HSE06@PBE gives tetragonal tin tetrafluoride (SnF₄) in I4/mmm, #139 ((001) biaxial strain, ε = +1.6%) a calculated band-gap energy of 5.50 eV. DFT-LDA predicts that cubic elemental silver (Ag) in Fm-3m, #225 has a K0 of 132 GPa. In the lab, Ag (Fm-3m) shows a bulk modulus of 103.6 GPa. DFT (PBEsol) predicts that tetragonal Nb-Ru-Co compound Nb₂RuCo in P4/mmm, #123 (remark: not the ground state) has a density ρ of 9.720 g/cm³, an average nearest-neighbor distance of 2.663 angstrom, a lattice parameter along the a axis of 3.011 angstrom and a mean distance d_avg of the 14 nearest atoms from the Nb site of 2.858 angstrom. DFT (PBEsol) predicts that Hf3Zr2N5 in Immm (-4.5% uniaxial strain along [010], other dimensions held) has an average nearest-neighbor distance of 2.157 angstrom, a shortest Hf–X distance (X in the first shell) of 2.157 angstrom and a maximum distance from Hf to its first-shell neighbors of 2.266 angstrom. PET-MAD-S 1.6+D3(BJ) (machine-learned potential) gives trigonal ordered Sn₀.₂₅Si₀.₂₅Ge₀.₅ in P3m1, #156 (-2.4% axial strain in the [11-20] direction) (remark: without LO-TO splitting) a highest optical phonon frequency at Γ of 393 cm⁻¹. DFT (PBE) gives cubic LaAlO3 in Pm-3m (+2% uniaxial strain along [110]) a density ρ of 6.336 g/cm³, an average nearest-neighbor distance of 2.065 angstrom, a shortest La–X distance (X in the first shell) of 2.692 angstrom, a maximum distance from La to its first-shell neighbors of 2.750 angstrom and an average lateral strain of -0.413 %. In experiments on unstrained LaAlO3 (pseudocubic perovskite, R-3c), the density is 6.51 g/cm³ (single crystal, 298 K). PBE+D3(BJ) gives trigonal HfVSSe₃ in P3m1, #156 (+0.5% axial strain in the [1-100] direction) a lattice parameter along the a axis of 3.540 angstrom, a lattice parameter c of 23.31 angstrom, a density ρ of 6.561 g/cm³, an average nearest-neighbor distance of 2.550 angstrom, a shortest Se–X distance (X in the first shell) of 2.517 angstrom and a maximum distance from Se to its first-shell neighbors of 2.640 angstrom. DFT (PBEsol) predicts that Ga5AlP2As4 in R3 (at 2 GPa) has an atomic volume of 21.3 Å3/atom. SevenNet-0 (machine-learned potential) predicts that trigonal Te in P3221 (remark: doubtful: it relaxed to a cell whose proportions differ from the given one's by over 8%) has a K0 of 52 GPa. In experiments on it, the bulk modulus is 23 GPa (298 K, isothermal). DFT (PBEsol) gives a free-standing 2D crystal of magnesium iodide (MgI₂) (uniaxially strained in-plane by +1.6%, normal to a shortest lattice vector, remaining dimensions unchanged) a VBM depth below vacuum of 6.41 eV. LAK gives hexagonal titanium(II) sulfide (TiS) in P-6m2, #187 (remark: doubtful) a DOS within ~0.2 eV of EF of 0.152 states/eV per atom. DFT (PBE) gives monoclinic lithium manganese(III) oxide (LiMnO₂) in P2/c, #13 ([001], [010] shear strain component = +4.5%) (remark: doubtful: the k-points may have missed a band edge, or a crossing of bands) a calculated band-gap energy of 1.28 eV. PET-MAD-S 1.6 (machine-learned potential) predicts that rhombohedral ScTiH₄ (scandium titanium hydride) in R-3m, #166 has a K0 of 108 GPa. DFT (PBE) gives B1 hafnium monocarbide (remark: without LO-TO splitting) a highest optical phonon frequency at Γ of 434 cm⁻¹. DFT (PBE) gives tetragonal Hf₂TaC₃ (hafnium tantalum carbide) in I4/mmm, #139 (remark: doubtful: it includes the strain energy of another functional's geometry) a formation energy from the elements of -0.89 eV atom⁻¹. r2SCAN+rVV10 predicts that hexagonal Ru-Ir compound RuIr in P-6m2, #187 has an atomic volume of 13.8 Å3/atom.